DFT results

Pca2_1 HfO2 (011) slab in vacuum (8 cation layers), polar direction c, 37 Å² surface cell with 2 F⁻ attached to the positive face and 2 O exchanged for F on the negative face by HSE06 on r2SCAN+rVV10 geometries (remark: this method missed its lab check; it may have no barrier to the lower form; only metastable; the k-mesh can miss a band edge) => ionisation energy (from the bulk band edge, polarization's positive face) 6.98 eV, ionisation energy (from the bulk band edge, polarization's negative face) 6.58 eV